HSE06 ΔSCF on r2SCAN+rVV10 geometries run on InGaZnO4 (amorphous, bare surface), surface Ga atom (bonded to 3 O, and to N of the adsorbate; 1.8 Å below the adsorbate-free surface's top heavy atom; one of 2 alike) beside the adsorbed product of the step Ta(NMe2)5 → Ta(NMe2)4* + NMe2*, surface coverage 0.86 nm⁻² (remark: its lab check passed, but had no case like this; one small patch, and a learned potential made the glass; the product may have lower forms) finished: core-level Ga 2p3/2 binding-energy shift (relative to the substrate's own line) = -0.20 eV